First-principles data

Zn(Pt) in Pt2Si (I4/mmm, #139) (doped with 6.25% zinc) was studied in r2SCAN-L, where its DOS within ~0.4 eV of E_F equals 0.327 states/eV per atom.
Within r2SCAN+rVV10, TaFePt2 (I4/mmm) is found to have a DOS within ~0.4 eV of E_F of 0.464 states/eV per atom, a DOS spin polarization near E_F of -46.35 % and a largest local magnetic moment (spin contribution) of 2.878 μB.
Within DFT (r2SCAN), Zr(Sc) in ScIn (P4/mmm, #123) (substituted fraction x = 1/16) is found to have a DOS within ~0.4 eV of E_F of 0.797 states/eV per atom.
Within hybrid DFT (HSE06), Zr4Bi3 (I-43d, #220) is found to have a DOS within ~0.4 eV of E_F of 0.613 states/eV per atom.
PtNiAl3 (P3m1, #156) was studied in DFT (r2SCAN), where its DOS within ~0.4 eV of E_F equals 0.216 states/eV per atom.
Neutral V(Au) (site 3 of 3) in Ca6Au5Cu (Cmmm, #65) (36-atom simulation cell) was studied in WC, where its DOS within ~0.4 eV of E_F equals 0.637 states/eV per atom.
Within WC, Se(Te) (site 2 of 3) in Sc5Te8 (C2/m, #12) (substituted fraction x = 1/16) is found to have a DOS within ~0.4 eV of E_F of 0.299 states/eV per atom.
Neutral N(i) in ScCu4Al (F-43m, #216) (24-atom simulation cell) was studied in MS-PBEl, where its DOS within ~0.4 eV of E_F equals 0.311 states/eV per atom.
Within DFT (r2SCAN), a neutral Al-on-Hf antisite (next to 3 Al, 12 Mn and 1 Nb) in Hf2NbMn8Al (P3m1) (36-atom cell) (remark: doubtful) is found to have a DOS within ~0.4 eV of E_F of 0.877 states/eV per atom, a DOS spin polarization near E_F of 9.06 %, a cell spin magnetic moment of 10.84 μB and a largest local magnetic moment (spin contribution) of 2.599 μB.
In(Ti) in C15 TiCo2 (substituted fraction x = 1/8) was studied in SCAN+rVV10, where its DOS within ~0.4 eV of E_F equals 1.309 states/eV per atom.
Within DFT (LDA), Ir(Cu) in C16 Al2Cu (doped with 25% iridium) is found to have a DOS within ~0.4 eV of E_F of 0.375 states/eV per atom.
Neutral C(i) in YAuGa6 (P4/mmm, #123) (32-atom simulation cell) was studied in AM05, where its DOS within ~0.4 eV of E_F equals 0.330 states/eV per atom.